DFT results

Within r²SCAN, Sc₂PdAuGa₄ (space group #38) is found to have a mean atomic volume of 17.1 Å3/atom.

Within r²SCAN, Ba₂Cu₂TeSeF₂ (space group #99) is found to have a density ρ of 6.17 g/cm3.

Within r²SCAN, Y4Ru3Pt (space group P4/mmm) is found to have a lightness (L*) of 73, a CIELAB a* of 3, a b* of 8 and a CIELAB chroma of 8.

Within r²SCAN, Y4Sn2Sb (space group I-42d) is found to have a Vzz(Y) of -1.37 ×10²¹ V/m², an electric field gradient asymmetry η at the yttrium nucleus of 0.74, a Vzz(Sn) of 6.41 ×10²¹ V/m², an electric field gradient asymmetry η at the tin nucleus of 0.14, a Vzz(Sb) of 9.53 ×10²¹ V/m² and an electric field gradient asymmetry η at the antimony nucleus of 0.00.

Y₂CoPd (space group #123) was studied in r²SCAN, where its Vzz(Pd) equals -4.25 ×10²¹ V/m², its electric field gradient asymmetry η at the palladium nucleus equals 0.00, its Pd NQCC (absolute value) equals 67.9 MHz and its maximum palladium nuclear quadrupole resonance (NQR) frequency equals 20.4 MHz.

CaTi4(PO4)6 (space group R-3) was studied in r²SCAN, where its valence-band hole effective mass within the ab plane equals 21 m_0 and its c-axis hole mass mh,c equals 12 m_0.

Within r²SCAN, MgPd4Pt4 (space group I4/mmm) is found to have a bandwidth of hyperbolic dispersion of 0.00 eV and an avg. Im ε_inter for λ from 800 to 2500 nm of 62.

K₂Na₂Eu₄Ta₂O₁₃ (space group #15) was studied in r²SCAN, where its b-axis hole effective mass equals 19 m_0 and its c-axis hole mass mh,c equals 32 m_0.

Within r²SCAN, Mn₄P₆N₁₂S (space group #217) is found to have a Vzz(Mn) of -2.60 ×10²¹ V/m², an electric field gradient asymmetry η at the manganese nucleus of 0.03, a Mn NQCC (absolute value) of 20.8 MHz, a maximum manganese nuclear quadrupole resonance (NQR) frequency of 6.23 MHz, a Vzz(P) of -0.99 ×10²¹ V/m² and an electric field gradient asymmetry η at the phosphorus nucleus of 0.02.

Ba2AuAs3 (space group Fmmm) was studied in HSE, where its computed band-gap energy (incl. SOC) equals 0.00 eV.

MnGa (space group #12) was studied in r²SCAN, where its magnetization M equals 0.00 μB/atom.

CsAuBr₂Cl (space group #139) was studied in r2SCAN+rVV10, where its Cl 3p orbital occupancy per atom equals 5.6 and its occupied Cl 3p band center relative to the valence band maximum equals -2.65 eV.

Mn₃Co₄As (space group #139) was studied in r²SCAN, where its plasma energy equals 3.05 eV, its root mean square (RMS) electron velocity on the Fermi surface equals 3.29 ×10⁵ m/s, its ρ0λ product equals 19.5 ×10⁻¹⁶ Ω m², its smallest principal plasma frequency equals 3.01 eV, its maximum plasma frequency equals 3.14 eV and its ρ0λ along the best axis equals 19.3 ×10⁻¹⁶ Ω m².

Sr₂MnF₆ (space group #136) was studied in r2SCAN+U, where its mean atomic volume equals 17.1 Å3/atom.

Within r2SCAN+rVV10, Cs₃Rb₃Bi₂ (space group #156) is found to have an E above hull of 25 meV per atom, a cohesive energy (E_coh) of 1.74 eV per atom, a density ρ of 4.20 g/cm3 and a SOC-corrected formation energy of -0.502 eV per atom.

Within r²SCAN, NdAuIn (space group P-62m) is found to have a Vzz(In) of -4.94 ×10²¹ V/m², an electric field gradient asymmetry η at the indium nucleus of 0.70, an In NQCC (absolute value) of 92.2 MHz and a maximum indium nuclear quadrupole resonance (NQR) frequency of 14.7 MHz.